We ran HSE06 (relaxed in HSE06) on hydrogen interstitial (H_i) in amorphous InGaZnO<sub>4</sub> (remark: a learned potential made the glass; not checked against measurements) and found that its inter-site standard deviation of the lowest single-step proton migration barrier between O atoms, charge +1 is 0.25 eV.
We ran HSE06 (relaxed in HSE06) on interstitial H in amorphous In-Ga-Zn-O with an In:Ga:Zn atomic ratio of 2:1:2 (remark: a learned potential made the glass; not checked against measurements; in r2SCAN it would probably ionise first at some sites) and found that its standard deviation over sites of the lowest single-hop migration barrier for H moving between metal atoms, charge state -1 is 0.30 eV.
We ran r²SCAN on oxygen vacancy in amorphous mixed In–Zn oxide, metal ratio In:Zn = 5:1 (remark: a learned potential made the glass; not checked against measurements) and found that its standard deviation across sites of the minimum activation energy for a single vacancy jump, in the +2 charge state is 0.27 eV.
We ran HISS on oxygen vacancy in amorphous mixed In–Ga oxide, metal ratio In:Ga = 1:2 (remark: a learned potential made the glass; not checked against measurements; only 15 of 32 sites gave a value; in r2SCAN it would probably ionise first at most sites; a larger cell would probably lower r2SCAN's barrier at most sites) and found that its standard deviation across sites of the minimum activation energy for a single vacancy jump, in the 0 charge state is 0.80 eV.
When a single H substituting for one O in amorphous In–Ga oxide of composition In:Ga = 2:1 is calculated with r²SCAN (remark: a learned potential made the glass; not checked against measurements; in r2SCAN it would probably ionise first at some sites), the standard deviation over sites of the lowest single-hop migration barrier for H moving between metal atoms, charge state +1 is 0.67 eV and the σ<sub>sites</sub> of the minimum single-hop barrier for H moving from a metal to a hydroxyl, q = +1 is 0.33 eV.
We ran DD-PBE0 on H interstitial in amorphous In-Zn-O (In:Zn = 2:1) (remark: a learned potential made the glass; not checked against measurements; only 9 of 32 sites gave a value; in r2SCAN it would probably ionise first at most sites; a larger cell would probably lower r2SCAN's barrier at most sites) and found that its σ<sub>sites</sub> of the minimum single-hop barrier for H moving from a metal to a hydroxyl, q = -1 is 0.38 eV.
When V_O containing one H in amorphous In_1Ga_3Zn_6O_x is calculated with HSE06 (remark: a learned potential made the glass; not checked against measurements), the σ<sub>sites</sub> of the minimum single-hop barrier for H moving from a metal to a hydroxyl, q = +1 is 0.32 eV and the standard deviation over sites of the lowest single-hop migration barrier for H moving between metal atoms, charge state +1 is 0.57 eV.
We ran r²SCAN on oxygen vacancy in amorphous Ga<sub>2</sub>O<sub>3</sub> (remark: a learned potential made the glass; not checked against measurements) and found that its standard deviation across sites of the minimum activation energy for a single vacancy jump, in the +2 charge state is 0.31 eV.
When an O vacancy holding two H in amorphous In-Zn oxide (In:Zn = 1:2) is calculated with DD-PBE0 (remark: a learned potential made the glass; not checked against measurements), the standard deviation over sites of the lowest single-hop migration barrier for H moving between metal atoms, charge state 0 is 0.33 eV.
When an O vacancy holding two H in amorphous In-Zn oxide (In:Zn = 1:3) is calculated with HSE06 (remark: a learned potential made the glass; not checked against measurements), the standard deviation over sites of the lowest single-hop migration barrier for H moving between metal atoms, charge state 0 is 0.27 eV.
We ran HISS on interstitial H in amorphous In-Ga-Zn-O with an In:Ga:Zn atomic ratio of 2:1:1 (remark: a learned potential made the glass; not checked against measurements) and found that its inter-site standard deviation of the lowest single-step proton migration barrier between O atoms, charge +1 is 0.31 eV.
We ran HISS on V_O in amorphous In-Ga-Zn-O (In:Ga:Zn = 3:1:1 at. ratio) (remark: a learned potential made the glass; not checked against measurements) and found that its standard deviation across sites of the minimum activation energy for a single vacancy jump, in the +2 charge state is 0.38 eV.